DFT results

We ran r2SCAN+rVV10 on rhombohedral S$_3$Sb$_8$ (01$\bar{1}$5) (R$\bar{3}$m) and found that its surface energy is 0.50 J/m2.

We ran DFT (r2SCAN) on monoclinic CsO$_4$PSr (001) (P2$_1$/m) and found that its surface energy is 0.18 J/m2.

We ran r2SCAN+rVV10 on orthorhombic Cd$_3$Se$_4$TeZn$_2$ (100) (Imm2) and found that its surface energy is 0.43 J/m2.

When tetragonal BeN$_2$Sr$_2$ (110) (I4/mmm) is calculated with DFT (r2SCAN), the surface energy is 0.66 J/m2.

We ran DFT (r2SCAN) on NiAs-type BiPt (11$\bar{2}$0) and found that its surface energy is 0.68 J/m2.

When tetragonal Cd$_2$CuGaTe$_4$ (102) (I$\bar{4}$) is calculated with DFT (r2SCAN), the surface energy is 0.32 J/m2.

We ran DFT (r2SCAN) on tetragonal AlGaS$_4$Zn (102) (I$\bar{4}$) and found that its surface energy is 0.71 J/m2.

When hexagonal H$_3$O$_3$Y (10$\bar{1}$0) is calculated with r2SCAN+rVV10, the surface energy is 0.52 J/m2.

When the (110) surface of BiInO4 (P2/c) is calculated with r2SCAN+rVV10, the surface energy is 1.17 J/m2.

We ran r2SCAN+U+rVV10 on monoclinic CrReOF$_5$·4H$_2$O (111) (P2$_1$) (remark: may be polar) and found that its surface energy is 0.54 J/m2.

When the (100) surface plane of galena (PbS) (Fm$\bar{3}$m) is calculated with DFT (r2SCAN), the surface energy is 0.25 J/m2.

We ran DFT (r2SCAN) on tetragonal CuHgTe$_2$ (116) (I$\bar{4}$2d) and found that its surface energy is 0.28 J/m2.

When monoclinic Bi$_2$O$_6$S (110) (C2/c) is calculated with r2SCAN+rVV10, the surface energy is 0.64 J/m2.

When triclinic Mg$_6$Ni (1$\bar{2}$0) (P$\bar{1}$) (spin-unpolarized) is calculated with DFT (r2SCAN), the surface energy is 0.77 J/m2.

When monoclinic GeHgS (101) (P2$_1$/m) is calculated with r2SCAN+rVV10, the surface energy is 0.29 J/m2.

We ran DFT (r2SCAN) on chalcopyrite CdSb$_2$Sn (112) and found that its surface energy is 0.51 J/m2.

We ran DFT (r2SCAN) on orthorhombic AsFeO$_3$ (001) (Pnma) and found that its surface energy is 0.02 J/m2.

When the (111) surface of Ca2Pd4Ge3 (Cmce) is calculated with DFT (r2SCAN), the surface energy is 1.00 J/m2.

When the (210) surface of Ta4NiGa (P4/nbm) (no spin) is calculated with DFT (r2SCAN), the surface energy is 2.86 J/m2.

We ran DFT (r2SCAN) on cubic antiperovskite Mg$_3$NSb (310) and found that its surface energy is 1.09 J/m2.

We ran DFT (r2SCAN) on the (01-15) surface of Sc3Co8Sn (R3m) and found that its surface energy is 1.91 J/m2.

When the (01-11) surface of Sc4In2O9 (P-3c1) is calculated with DFT (r2SCAN), the surface energy is 1.62 J/m2.

We ran DFT (r2SCAN) on triclinic Ge$_5$Si$_{11}$ (012) (P1) (remark: may be polar) and found that its surface energy is 1.45 J/m2.

When cubic OsReTa$_2$ (110) (Fm$\bar{3}$m) is calculated with DFT (r2SCAN), the surface energy is 2.74 J/m2.

We ran r2SCAN+U on inverse spinel Al$_2$NiO$_4$ (110) (Imma) (remark: may be polar) and found that its surface energy is 1.89 J/m2.

When monoclinic Li$_2$SO$_4$·H$_2$O (011) (P2$_1$) is calculated with DFT (r2SCAN), the surface energy is 0.34 J/m2.

We ran DFT (r2SCAN) on tetragonal Ir$_2$TaZn (112) (I4/mmm) and found that its surface energy is 2.27 J/m2.

We ran r2SCAN+rVV10 on the (110) surface of Cd4TeSe3 (P-43m) and found that its surface energy is 0.43 J/m2.

When trigonal Nb$_2$O$_9$Sr$_3$Zn (0001) (P$\bar{3}$m1) is calculated with DFT (r2SCAN) (remark: perhaps lowered by a distortion), the surface energy is 1.13 J/m2.

We ran DFT (r2SCAN) on the (211) surface of TiRh (P4/mmm) and found that its surface energy is 2.07 J/m2.

When hexagonal GaHf$_2$N (10$\bar{1}$2) (P6$_3$/mmc) is calculated with DFT (r2SCAN), the surface energy is 1.92 J/m2.

We ran DFT (r2SCAN) on tetragonal GePrTi (001) (P4/nmm) and found that its surface energy is 0.56 J/m2.